Simulation summary

HfSn$_2$S$_5$Se in Cm, under 0.5 GPa | DFT (LDA) (remark: doubtful) | hole mass (harmonic mean over directions) 0.405 m_e
Li$_2$Ta$_2$SeTe$_3$ in P3m1, under 4 GPa | DFT-r2SCAN | hole mass (harmonic mean over directions) 0.689 m_e
monoclinic benzene (C$_6$H$_6$) | optB88-vdW (remark: doubtful) | hole mass (harmonic mean over directions) 2.780 m_e
BeCu$_2$SiS$_4$ in Ama2 | DFT-PBEsol | hole mass (harmonic mean over directions) 0.599 m_e | energy relative to the I-42m order -1.140 meV/atom
CH$_4$N$_2$Se in P2$_1$2$_1$2 | HSE06+D3(BJ) (remark: doubtful) | hole mass (harmonic mean over directions) 1.223 m_e
rubidium potassium silver arsenide RbKAgAs in P2$_1$/m | SOGGA | hole mass (harmonic mean over directions) 2.168 m_e
K2CaTa2O7 in I4/mmm | DFT-PBEsol | hole mass (harmonic mean over directions) 1.903 m_e | shear modulus (Hill average) 60.41 GPa | Young's modulus (Hill average) 152.5 GPa | elastic constant C11 308.6 GPa | elastic constant C12 50.85 GPa
LiCa2AgCl6 in R3, +2% biaxial strain in the (0001) plane, other dimensions held | AM05 | hole mass (harmonic mean over directions) 3.145 m_e | energy relative to the unstrained cell 4.168 meV/atom | mean in-plane stress, positive in tension 1.300 GPa
BiSF in P6$_3$mc, keeping the BiSeF lattice | GLLB-SC | hole mass (harmonic mean over directions) 0.905 m_e
N2O in Pnma, at 6 GPa | r2SCAN+D3(BJ) (remark: doubtful) | hole mass (harmonic mean over directions) 2.793 m_e
hcp Ar | r2SCAN+D3(BJ) (remark: doubtful) | hole mass (harmonic mean over directions) 3.019 m_e
beta-Si$_3$N$_4$ | DFT (LDA) | hole mass (harmonic mean over directions) 0.975 m_e
titanite-type CaGe$_2$O$_5$ in C2/c, shear strain of +1.8% between the [100] and [010] directions | DFT-PBEsol | hole mass (harmonic mean over directions) 2.599 m_e | energy relative to the unstrained cell 0.535 meV/atom | shear stress 0.877 GPa
Cu2ZnHfS4 in I-4 | DFT-r2SCAN (remark: doubtful) | hole mass (harmonic mean over directions) 1.626 m_e
α-LiIO$_3$, [0001] axis strained uniaxially by +2% | DFT-r2SCAN | hole mass (harmonic mean over directions) 8.201 m_e
S in P3$_2$21, (11$\bar{2}$0)-plane biaxial strain: +1.5% | DFT-r2SCAN | hole mass (harmonic mean over directions) 1.607 m_e
LiNbO3-type ZnSnO$_3$ in R3c, [1$\bar{1}$00] axis strained uniaxially by +2.4% | DFT-r2SCAN | hole mass (harmonic mean over directions) 2.593 m_e | energy relative to the unstrained cell 4.590 meV/atom | uniaxial stress, positive in tension 5.560 GPa
2H-WTe$_2$, under 1 GPa | r2SCAN+rVV10 (remark: doubtful: two programs disagree under rev-vdW-DF2) | hole mass (harmonic mean over directions) 1.131 m_e
lithium bismuth antimonide Li$_9$BiSb$_2$ in Immm, (001)-plane biaxial strain: -0.75% | DFT (LDA) | hole mass (harmonic mean over directions) 0.255 m_e
thallium gold cadmium sulfide TlAuCdS$_2$ in P2/c | DFT-r2SCAN | hole mass (harmonic mean over directions) 0.990 m_e | shear modulus (Hill average) 7.14 GPa | Young's modulus (Hill average) 19.73 GPa | Poisson's ratio (Hill average) 0.382 | longitudinal speed of sound in a polycrystal 2.252 km/s
YGeTaO$_6$ in P312, (0001)-plane biaxial strain: -1% | DFT-PBEsol (remark: doubtful) | hole mass (harmonic mean over directions) 2.205 m_e
antifluorite Mg$_2$C, biaxially strained by -2.25% in the (001) plane, cell otherwise fixed | TASK | hole mass (harmonic mean over directions) 0.709 m_e
CrSCl in Pmmn, (001)-plane biaxial strain: +1% | TASK | hole mass (harmonic mean over directions) 0.570 m_e | largest spin moment on one atom 3.042 μB
C$_3$H$_{12}$AlN in R3m | r2SCAN+D3(BJ) (remark: doubtful) | hole mass (harmonic mean over directions) 3.510 m_e